First-principles data

Ge1 Ni1 Zr1 [#186] by HSEsol => average DOS within approximately ±0.2 eV of the Fermi level 0.207 states/eV per atom
Bi4 In5 Sn2(0 0 1) surface [#10], 11.0 Å film by HSE06 (remark: doubtful) => average DOS within approximately ±0.2 eV of the Fermi level 0.394 states/eV per atom